DFT results

[r2SCAN meta-GGA] Pt6CuSn (P4/mmm): optical reflectivity R at 450 nm = 60 %, optical reflectivity R at 550 nm = 65 %, optical reflectivity R at 633 nm = 66 %, optical reflectivity R at 650 nm = 66 %
[r2SCAN meta-GGA] Cu3Ag (R-3m, no. 166): optical reflectivity R at 450 nm = 55 %, optical reflectivity R at 550 nm = 68 %, optical reflectivity R at 633 nm = 76 %, optical reflectivity R at 650 nm = 79 %
[r2SCAN meta-GGA] FeCoGaGe (F-43m, no. 216): optical reflectivity R at 450 nm = 43 %, optical reflectivity R at 550 nm = 51 %, optical reflectivity R at 633 nm = 57 %, optical reflectivity R at 650 nm = 57 %
[r2SCAN meta-GGA] CaPdPtGa2 (I-4m2): optical reflectivity R at 450 nm = 54 %, optical reflectivity R at 550 nm = 67 %, optical reflectivity R at 633 nm = 70 %, optical reflectivity R at 650 nm = 71 %
[r2SCAN meta-GGA] VSi2 (Fddd, no. 70): optical reflectivity R at 450 nm = 43 %, optical reflectivity R at 550 nm = 49 %, optical reflectivity R at 633 nm = 52 %, optical reflectivity R at 650 nm = 52 %
[r2SCAN+rVV10] YSbAs2 (Pm, no. 6): optical reflectivity R at 450 nm = 51 %, optical reflectivity R at 550 nm = 57 %, optical reflectivity R at 633 nm = 56 %, optical reflectivity R at 650 nm = 56 %
[r2SCAN meta-GGA] V4Mn3Co (Pmmm, no. 47): optical reflectivity R at 450 nm = 53 %, optical reflectivity R at 550 nm = 52 %, optical reflectivity R at 633 nm = 52 %, optical reflectivity R at 650 nm = 52 %
[r2SCAN meta-GGA] Sr2In4Ga3Al (P-4m2, no. 115): optical reflectivity R at 450 nm = 65 %, optical reflectivity R at 550 nm = 61 %, optical reflectivity R at 633 nm = 59 %, optical reflectivity R at 650 nm = 59 %
[r2SCAN meta-GGA] YMg2Pd3 (P4/mmm, no. 123): optical reflectivity R at 450 nm = 50 %, optical reflectivity R at 550 nm = 56 %, optical reflectivity R at 633 nm = 63 %, optical reflectivity R at 650 nm = 65 %
[r2SCAN meta-GGA] DyOsB2 (Pnma): optical reflectivity R at 450 nm = 45 %, optical reflectivity R at 550 nm = 48 %, optical reflectivity R at 633 nm = 48 %, optical reflectivity R at 650 nm = 48 %
[r2SCAN meta-GGA] HfTiNiRh (F-43m, no. 216): optical reflectivity R at 450 nm = 42 %, optical reflectivity R at 550 nm = 34 %, optical reflectivity R at 633 nm = 38 %, optical reflectivity R at 650 nm = 43 %
[r2SCAN meta-GGA] Sc5Ir4Pd (P4/mmm, no. 123): optical reflectivity R at 450 nm = 34 %, optical reflectivity R at 550 nm = 51 %, optical reflectivity R at 633 nm = 64 %, optical reflectivity R at 650 nm = 66 %
[r2SCAN+rVV10] Au2AsTe (Cm): optical reflectivity R at 450 nm = 44 %, optical reflectivity R at 550 nm = 44 %, optical reflectivity R at 633 nm = 42 %, optical reflectivity R at 650 nm = 42 %
[r2SCAN+rVV10] CaLa4P5 (Immm, no. 71): optical reflectivity R at 450 nm = 26 %, optical reflectivity R at 550 nm = 27 %, optical reflectivity R at 633 nm = 26 %, optical reflectivity R at 650 nm = 27 %
[r2SCAN meta-GGA] SrZn3Ge2 (C2/m, no. 12): optical reflectivity R at 450 nm = 58 %, optical reflectivity R at 550 nm = 56 %, optical reflectivity R at 633 nm = 54 %, optical reflectivity R at 650 nm = 53 %
[r2SCAN meta-GGA] MgRhCu4 (F-43m, no. 216): optical reflectivity R at 450 nm = 66 %, optical reflectivity R at 550 nm = 68 %, optical reflectivity R at 633 nm = 67 %, optical reflectivity R at 650 nm = 66 %